Simulation summary

| Formula | Symmetry | Method | Theoretical energy gap [eV] |
|---|---|---|---|
| MgHg4S5 | R3m | DFT-PBEsol | 0.00 |
| Zn3HgS4 | #215 | ωB97X | 6.87 |